DFT results

Formula, Symmetry, Functional, zz component of the La electric-field-gradient tensor in its principal axis system [×10²¹ V/m²], La quadrupolar asymmetry parameter η_Q, Magnitude of the La quadrupole coupling constant [MHz], Maximum lanthanum nuclear quadrupole resonance (NQR) frequency [MHz], zz component of the Sn electric-field-gradient tensor in its principal axis system [×10²¹ V/m²], Sn quadrupolar asymmetry parameter η_Q
La2Ni4Ga3Sn, P-4m2, DFT-r2SCAN, 3.56, 0.10, 17.7, 3.79, -10.8, 0.00